Simulation summary

Within r2SCAN+rVV10, monoclinic ordered Mg₀.₈Zn₀.₂O in C2/m is found to have an E_f of -2.74 eV per atom.
a (0001)-oriented trigonal Ba3 Ca1 Ir2 O9 surface in P3̄m1 was studied in r2SCAN, where its specific surface energy equals 1.21 J/m^2.
Within r2SCAN+rVV10, a (131)-oriented orthorhombic Au1 Cd1 K1 Se2 surface in Cmme is found to have a specific surface energy of 0.37 J/m^2.
Within HSE06, on the structure from r2SCAN, of the electrons alone, at long wavelengths, Gd2Ni2O5 in P4/mmm is found to have a Δn (HSE06) of 0.202 and a n (HSE06) of 2.435.
orthorhombic Mg1 O5 Sn2 in Cmcm was studied in DD-RSH-CAM with spin-orbit coupling, where its calculated E_gap equals 5.22 eV.
AuPb2Sn in I-42m was studied in r2SCAN+rVV10, where its G equals 15 GPa and its Young's modulus (Y) equals 42 GPa.
alpha-Pt₂Si (wavelength: 633, thickness: 10) was studied in r2SCAN, for the best-conducting or the mean polarisation (remark: above a zero of ε1 at 3.58 eV that is too damped to count), where its first plasmon energy E_p (best-conducting or mean polarisation) equals 22.34 eV.
Within r2SCAN, of the electrons alone, at long wavelengths, ν-DyBO₃ is found to have an optical index n of 1.843 and a birefringence of 0.118.